DSH gives orthorhombic AgC₄N₃ (Ima2, orthorhombic) (at a pressure of 6 GPa) a calculated smallest direct gap of 5.261 eV. GFN1-xTB (tight binding) gives rhombohedral Ge₃Si₄C₃ (R3m, rhombohedral) (at a pressure of 6 GPa) a density of states within about 0.2 eV of the Fermi level of 0.140 states/eV per atom. BEEF-vdW predicts that monoclinic ordered Sn₀.₄₅Ge₀.₁₅Si₀.₄ (C2, monoclinic) (uniaxial strain ε = -1% along [001]) has a volume of 28 Å³/atom. DFT (PBEsol) gives orthorhombic Pd₃InSn₃Bi (Pmm2, orthorhombic) (at a pressure of 4.5 GPa) a density of 10.06 g/cm³, a mean distance to the nearest neighbour of 2.743 Å and a mean distance from the Pd site to its first shell of neighbours of 2.846 Å.